DFT results

Formula, Symmetry, Case, Functional, Remark, Formation energy [eV]
Ca1 Ga2 In2, "I4/mmm, no. 139", "neutral In monovacancy (V(In)), 25-atom supercell, elemental reference states", DFT-r2SCAN, -, 0.40
In1 Ni6 Sb1, "P-6m2, no. 187", "neutral In-on-Ni antisite (In(Ni)) (site 1 of 2), 24-atom supercell, elemental reference states", DFT-PBEsol, -, 1.23
Ag10 In3 Sb2 Sn1, "Pm, no. 6", "neutral In monovacancy (V(In)) (next to 12 Ag), 32-atom supercell, elemental reference states", vdW-DF-cx, doubtful: it includes the strain energy of another functional's geometry, 0.75
CoPdNiSi6, P3m1, "neutral Pd-on-Ni antisite, 36-atom cell, from the pure elements", DFT-HSE06, doubtful: it includes the strain energy of another functional's geometry, 0.44